Simulation summary

Compound	Space group	Case	Functional	Remark	Result	experiment
ordered Hf0.6Zr0.4N	R-3m	neutral N monovacancy (next to 6 Hf), 30-atom host supercell	GGA-PBE	-	average outward breathing displacement of the defect's nearest neighbours 0.044 Å; maximum host-atom displacement Δr_max 0.057 Å	-
ordered YSc0.5In1.5AlN4	Pm	-	GGA-PBEsol	-	hole effective mass m_h* harmonically averaged over directions 0.674 m_0; ΔE_mix vs. R3m YSc2AlN4 and R3m YIn2AlN4 17.95 meV/atom	-
(110)-oriented NbFeSb half-Heusler surface	-	film thickness 8.3 Å	GGA-PBEsol	-	electron work function 4.26 eV	-
nickel germanide NiGe	-	(100) surface slab, thickness ~8 Å, Al replacing the outermost Ge atoms	DFT-LDA	doubtful	density of electronic states g(E) within roughly 0.2 eV on either side of the Fermi level 0.545 states/eV per atom	-
WSiC2	P3m1	substitutional B on the Si site (site 1 of 3), x_B = 16.7%	TPSS	-	density of electronic states g(E) within roughly 0.4 eV on either side of the Fermi level 0.332 states/eV per atom	-
(010)-oriented BeZn2S2Se surface	Imm2	film thickness 11.1 Å	GGA-PBEsol	-	ionization potential (IP) 5.82 eV	-
Te2Se	C2	-	r2SCAN+rVV10	-	mean atomic volume 31.4 Å3/atom	-
ordered NbSe1.5Te0.5	P3m1	neutral Te on the Se site (site 2 of 3), +1% biaxial strain in the (0001) plane, 24-atom supercell	PBE+D3(BJ)	-	average outward breathing displacement of the defect's nearest neighbours 0.112 Å; maximum host-atom displacement Δr_max 0.124 Å	-
InBNSb	P3m1	(11-20) surface, 7.2 Å film	GGA-PBEsol	-	surface energy per unit area 0.39 J/m2	-
LiRuSn4 intermetallic	I4/mcm	neutral Li on the Ru site, 24-atom host supercell	GGA-PBE	-	density of electronic states g(E) within roughly 0.4 eV on either side of the Fermi level 0.354 states/eV per atom	-
ordered Mg0.75Zn0.25O	P4/mmm	substitutional P on the O site (site 3 of 3), (001)-oriented, in-plane biaxial strain of +1.6%, 1 of 16 sites doped	HSE03	-	computed largest spacing between adjacent energy levels near the Fermi level 1.643 eV; computed HOMO-LUMO energy gap ΔE_HL 0.227 eV; M_tot per cell 0.998 μB; largest on-site spin moment 0.237 μB	-
Li3Pb intermetallic	Fm-3m	substitutional Bi on the Pb site, substitution level 1/8	GGA-PBEsol	-	density of electronic states g(E) within roughly 0.4 eV on either side of the Fermi level 0.316 states/eV per atom	-
D019 NbCo3	-	-	GGA-PBEsol	doubtful: it includes the strain energy of another functional's geometry	ΔH_f -0.17 eV atom⁻¹	NbCo3 (phase not stated): formation enthalpy -14.1 kcal/mol (298 K)
delta-Ni2Al3	P-3m1	-	MEAM (force field)	-	mean atomic volume 14.0 Å3/atom	-
BN	F-43m	(110) surface, 6.4 Å film	PET-OMat-S (machine-learned potential)	-	surface energy per unit area 2.84 J/m2	-
SnS	Pnma	(110) surface, 5.6 Å film	WC	-	surface energy per unit area 0.55 J/m2	-
lutetium scandium tantalum oxide Lu2ScTaO7	Ama2	-	GGA-PBE	-	computed bandgap 3.38 eV	-
lithium niobium bismuth oxide Li2NbBiO6	R-3	-	BLYP	-	hole effective mass m_h* harmonically averaged over directions 2.161 m_0	-
WSeTe	Pnnm	2D slab, 2-layer slab	DFT-LDA	-	hole effective mass m_h* harmonically averaged over directions 0.451 m_0	-
(11-20)-oriented GaBSb2 surface	P3m1	film thickness 6.0 Å	PET-OMat-S (machine-learned potential)	-	surface energy per unit area 0.28 J/m2	-
cotunnite (PbCl2)	-	(010) face, film thickness 9.0 Å	GGA-PBEsol	-	surface energy per unit area 0.14 J/m2	-
ordered KI0.75Cl0.25	Pm-3m	-	GGA-PBEsol	-	electron band mass 0.35 m_0	-
(11-20)-oriented BP surface	R-3m	film thickness 6.4 Å	SevenNet-l3i5 (machine-learned potential)	-	surface energy per unit area 1.65 J/m2	-
(11-20)-oriented ordered Ga0.75Al0.25As surface	R3m	film thickness 6.0 Å	DFT-LDA	-	ionization potential (IP) 5.15 eV	-
Mg7S6Se	Imm2	substitutional Sb on the S site (site 2 of 3), x_Sb = 8.33%	r2SCAN+rVV10	-	M_tot per cell 1 μB; largest on-site spin moment 0.292 μB	-
gallium selenide GaSe	-	substitutional Si on the Ga site in a sheet, substitution level 1/18	GGA-PBEsol	doubtful	electron work function 3.83 eV	-
(11-20)-oriented ordered Hf0.5Zr0.5 surface	P-6m2	film thickness 9.5 Å	r²SCAN	-	electron work function 3.12 eV	-
KIn4 intermetallic	I4/mmm	(100) face, film thickness 9.9 Å	GGA-PBE	-	density of electronic states g(E) within roughly 0.2 eV on either side of the Fermi level 0.549 states/eV per atom	-
Ti2CN	R-3m	neutral C vacancy, 28-atom cell, from the pure elements	vdW-DF2	doubtful: it includes the strain energy of another functional's geometry	energy of formation 1.07 eV	-
ordered Hf0.25Zr0.5Ti0.25N	Pmm2	neutral Zr on the Ti site, 32-site supercell, all Δμ = 0 relative to the elemental phases	PET-MAD-S 1.6 (machine-learned potential)	-	energy of formation -0.41 eV	-
CoCu2 intermetallic	Fm-3m	-	MEAM (force field)	-	Hill-averaged shear modulus G_H 49.22 GPa; Young's modulus E in the Hill approximation 127.6 GPa; elastic stiffness c11 162.2 GPa; elastic stiffness c12 75.12 GPa; elastic stiffness c44 53.41 GPa	-
(11-20)-oriented ordered In0.5Al0.5P0.5As0.5 surface	R3m	film thickness 6.1 Å	HSE06@PBE	-	computed E_g (direct) 1.092 eV	-